{"formula": "Y2Pt9Al", "sg": "Cmmm", "xc": "r2SCAN", "free-carrier plasma energy without interband screening [eV]": 4.11, "smallest principal value of unscreened ħω_p [eV]": 3.95, "LSPR quality factor −ε′/ε″ (λ = 633 nm)": 0.25, "opaque-surface solar absorptance α_sol [%]": 36, "T_vis of a 10 nm film [%]": 20, "bandwidth of hyperbolic dispersion [eV]": 0.00}
{"formula": "KCd4As3", "sg": "R-3m", "xc": "r2SCAN+rVV10", "Cd-4d N(EF) per eV per Cd atom": 0.001, "As-4s N(EF) per eV per As atom": 0.00, "As-4p N(EF) per eV per As atom": 0.024}